DFT results

formula; case; theory; remark; result
amorphous oxide of Ga and Zn in the atomic ratio 1:5; Zn atom (bonded to 4 O at 1.93 to 2.00 Å), defect-free, quenched sample 7; LAK on r²SCAN geometries; "such values missed their lab check; a learned potential made the glass"; electric quadrupole interaction constant C_Q(⁶⁷Zn) 21.5 MHz
amorphous oxide of In and Zn in the atomic ratio 1:3; "Zn atom (bonded to 4 O; 2.41 Å from the defect) at interstitial H (charge +1; as a hydroxyl; nearest metals Zn at 2.3 Å, Zn at 2.4 Å, In at 2.7 Å, Zn at 2.9 Å and Zn at 3.2 Å)"; HSE06 on r²SCAN geometries; "such values missed their lab check; a learned potential made the glass; includes a lasting rearrangement of the glass"; electric quadrupole interaction constant C_Q(⁶⁷Zn) 26.6 MHz
amorphous oxide of In and Zn in the atomic ratio 1:2; "Zn atom (bonded to 4 O; 3.79 Å from the defect) at an O vacancy holding two H (charge +2; as one H on metal and a hydroxyl; the missing O was bonded to 2 In and 2 Zn; nearest metals In at 2.1 Å, Zn at 2.1 Å, Zn at 2.4 Å, In at 2.8 Å and Zn at 3.0 Å)"; DFT-r2SCAN; "such values missed their lab check; a learned potential made the glass; the sign means little, as η is near 1"; "electric quadrupole interaction constant C_Q(⁶⁷Zn) -16.1 MHz; electric-field-gradient (EFG) asymmetry η 0.93"
amorphous oxide of Ga and Zn in the atomic ratio 1:2; "Zn atom (bonded to 4 O; 3.49 Å from the defect) at an O vacancy holding one H (charge +1; as H on metal; the missing O was bonded to 1 Ga and 2 Zn; nearest metals Ga at 1.7 Å, Zn at 2.0 Å, Zn at 2.1 Å, Ga at 3.0 Å and Zn at 3.4 Å)"; DFT-r2SCAN; "such values missed their lab check; a learned potential made the glass"; "electric quadrupole interaction constant C_Q(⁶⁷Zn) 22.6 MHz; electric-field-gradient (EFG) asymmetry η 0.60"
amorphous oxide of In and Zn in the atomic ratio 1:5; Zn atom (bonded to 4 O at 1.91 to 2.05 Å) (the lower in coupling of 2 such), defect-free, quenched sample 4; r²SCAN with semicore states; "such values missed their lab check; a learned potential made the glass"; electric quadrupole interaction constant C_Q(⁶⁷Zn) 20.4 MHz